Q: What does r2SCAN meta-GGA give for monoclinic Ag-Zn-Ga compound Ag6ZnGa2 (space group No. 12)?
A: The mean interband ε″ (800–2500 nm) is 50.

Task: estimate the r2SCAN meta-GGA result for Ag3ZnGa2 (space group Pmmn).
Answer: CIELAB lightness 90, CIELAB a* 1, CIELAB b* 2 and C* 2

Task: estimate the r2SCAN meta-GGA result for NbVCo (space group Imma).
Answer: net spin moment 0.00 Bohr magnetons per atom

Q: What does r2SCAN+U give for monoclinic chromium fluoride (CrF2) (space group No. 14)?
A: The net spin moment is 1.33 Bohr magnetons per atom.

Task: estimate the r2SCAN+rVV10 result for monoclinic Zn(H2PO4)2·2H2O (space group No. 14).
Answer: incompressibility 54 GPa

Q: What does r2SCAN meta-GGA give for monoclinic titanium tungsten arsenide (TiWAs4) (space group No. 8)?
A: The ε1 at 633 nm is 19 and the optical dielectric constant (imaginary part, 633 nm) is 23.

Task: estimate the r2SCAN+rVV10 result for orthorhombic C14H8Br2O2 (space group No. 18).
Answer: mean atoms-in-molecules (AIM) basin volume for C 10.0 Å3, mean atoms-in-molecules (AIM) basin volume for H 5.9 Å3, mean atoms-in-molecules (AIM) basin volume for O 17.0 Å3 and mean atoms-in-molecules (AIM) basin volume for Br 35.4 Å3

Task: estimate the r2SCAN+rVV10 result for triclinic C5H8N6O (space group No. 2).
Answer: principal component of the electric field gradient at the oxygen site -12.6 ×10²¹ V/m², quadrupole asymmetry parameter for oxygen 0.93, magnitude of the O quadrupole coupling constant 7.82 MHz and O NQR frequency ν_NQR (highest line) 2.09 MHz

Task: estimate the r2SCAN shifted to the HSE06 gap result for monoclinic scandium osmium oxide (ScOsO4) (space group No. 14).
Answer: 589 nm index of refraction with vibration direction approximately normal to (100) 2.87, b-axis refractive index at 589 nm 3.61 and index of refraction at 589 nm for light polarized 6° from the c-axis 3.91

Q: What does HSE06 hybrid DFT give for monoclinic barium fluoride (BaF3) (space group No. 11)?
A: The theoretical direct band gap is 3.42 eV.

Task: estimate the r2SCAN+rVV10 result for BaAg2SnTe3S (space group P1).
Answer: hole mass along an axis tilted 17° from [011] 0.28 m_e, hole eff. mass (12° from bc-plane normal) 0.61 m_e and hole mass along an axis tilted 18° from [1−11] 1.1 m_e

Task: estimate the r2SCAN meta-GGA result for tetragonal Mg-Ti-Pd compound Mg2TiPd9 (space group No. 123).
Answer: absorptive part of the interband relative permittivity at 0.5 eV 63, absorptive part of the interband relative permittivity at 0.75 eV 38, absorptive part of the interband relative permittivity at 1 eV 24, absorptive part of the interband relative permittivity at 1.25 eV 24, absorptive part of the interband relative permittivity at 1.5 eV 35 and absorptive part of the interband relative permittivity at 2 eV 31